formula; case; theory; remark; host-core-aligned shift of the valence band maximum (VBM) with doping [eV]; retained spectral weight at the valence band maximum (VBM) [%]; projection of the VBM state onto Zr [%]; CBM energy of the doped crystal relative to the pristine CBM, after alignment at the host cores [eV]; CBM spectral weight [%]; Zr contribution to the conduction band minimum [%]
P42/mnm SnO₂ with [Zr_Sn] = 1.7×10²¹ cm⁻³ (6.25% of Sn sites); periodically repeated neutral dopants, lattice constants fixed at the undoped r2SCAN values, no SOC; TASK on r²SCAN geometries; not checked against measurements; -0.007; 100; 0.0; 0.278; 91; 0.8